Calculated properties

- AgZn2InO4 (I-42m): HSE computed min. direct gap 1.17 eV, computed E_g (with SOC) 1.12 eV
- SrAs2O6 (P-31m): HSE computed min. direct gap 5.87 eV, computed E_g (with SOC) 5.60 eV